DFT results

Formula; Symmetry; System; Functional; Remark; Result
tetragonal CaTiO3; I4/mcm; -; SOGGA11; doubtful; average electron effective mass 0.84 mₑ
PbSnTe2; No. 25; -; MS2; doubtful: it includes the strain energy of another functional's geometry; ΔHf -0.30 eV atom⁻¹
ordered Cs0.5Rb0.5F2; No. 65; -; GGA-PBEsol; -; V/N 19.5 Å3/atom
CaIrSn2; Cmcm; -; PET-OMat-S (machine-learned potential); -; ΔHf -0.58 eV atom⁻¹
Au2CuIn; No. 123; -; HSE06; doubtful: it includes the strain energy of another functional's geometry; ΔHf -0.14 eV atom⁻¹
KRb2Ag3O6; No. 12; C2/m site ordering, fraction of unlike pairs = 67%; vdW-DF-cx; -; average electron effective mass 0.75 mₑ
ZrAs2O6F2; P-3m1; -; SevenNet-0+D3(BJ) (machine-learned potential); -; V/N 15.7 Å3/atom
Ir2Rh4Al3Ga3; Pmmm; -; GGA-PBEsol; doubtful: the average over energy may be far from the value at the Fermi level itself, and can even change the other way; electronic DOS in a window of about ±0.4 eV centered on the Fermi energy 0.374 states/eV per atom